Compound, Theory, Remark, Enthalpic barrier at 298 K from infinitely separated reactants along the singlet reaction path [kJ/mol]
gas-phase proton-transfer reaction WOCl4 + CH3OH → WO(CH3O)Cl3 + HCl, PBE0-D3(BJ)//ωB97X-D3(BJ), the same calculation in ωB97M-V missed its lab check on activation energies, -7.7